Calculated properties

[r2SCAN+rVV10] Pb4Bi3(14-50) surface (No. 176): work function = 4.01 eV
[r2SCAN+rVV10] LiMg2SbP(110) surface (No. 63): work function = 3.58 eV
[PBEsol] Mg3GaN(221) surface (No. 221): work function = 3.63 eV
[PBEsol] Ca2Pt3In(0001) surface (No. 166): work function = 3.17 eV